DFT results

Compound	Space group	Theory	Remark	Density of states within about 0.4 eV of the Fermi level [states/eV per atom]	Shear modulus (Hill average) [GPa]	Young's modulus (Hill average) [GPa]	Highest zone-centre vibration of the computed cell [cm⁻¹]	Energy of mixing from Hf2MoPd and Hf2WPd in the P4/mmm structure [meV/atom]	Poisson's ratio (Hill average)
Hf6Mo2WPd3	Cmmm	DFT (PBEsol)	doubtful: it relaxed to a cell whose proportions differ from the given one's by over 8%	0.678	64.15	171.1	206.4	0.609	0.334